amorphous oxide with a metal composition of In:Ga:Zn = 3:1:1, O atom (neighbours Ga at 1.92 Å (which has 3 O), Zn at 1.96 Å (4 O), In at 2.06 Å (5 O), In at 2.31 Å (5 O); 2.42 Å from the defect) at an O vacancy with one H 2.9 Å away (charge 0; as H on metal; the missing O was bonded to 2 In, 1 Ga and 1 Zn; the metals nearest to the vacant site are Ga at 1.6 Å, In at 2.2 Å, In at 2.3 Å, Zn at 2.4 Å and Ga at 3.2 Å) by LAK on r2SCAN geometries (remark: a learned potential made the glass; the structure isn't a minimum in HSE06; it may ionize in a larger cell; this form is never the stable one in HSE06) => integrated s spin density within the atom's PAW sphere 0.007 electrons, p component of the local spin magnetization in the PAW sphere 0.071 electrons
hexagonal GeO₂, substitutional Al on the Ge site neighboring interstitial H (Al_Ge–Hᵢ), charge +1, spin 1/2, about C1 symmetry, nucleus: Ge with 4 O at 1.73 to 1.74 Å, 3.56 Å from the atom with the most spin by DD-PBE0 on HSE06 geometries (remark: HSE06, which gave the structure, may spread the hole too far) => e²qQ/h of ⁷³Ge -9.19 MHz, atomic spin population (Voronoi partitioning) -0.001 electrons
wurtzite AlN, substitutional Li on the Al site neighboring substitutional Mg on the Al site (Li_Al–Mg_Al), charge -1, spin 1, about Cs symmetry, nucleus: Al with 4 N at 1.85 to 1.91 Å, 1.85 Å from the atom with the most spin, mean of 2 alike by r2SCAN on HSE06 geometries => ²⁷Al quadrupolar coupling constant 4.37 MHz, atomic spin population (Voronoi partitioning) -0.003 electrons
bare TiN(111), ending in Ti, etch step CHF3(g) → CHF2 (on 3 Ti) + F (on 3 Ti) (CHF3 breaking its C-F bond), 0.93 nm² cell by rev-vdW-DF2//r2SCAN+rVV10 (remark: not checked against measurements; its electronic state is in doubt; r2SCAN+rVV10's magnetism here may be an artefact) => pre-reaction adsorption energy, negative for a bound state -0.17 eV, energy change from the separated reactants to the product -3.54 eV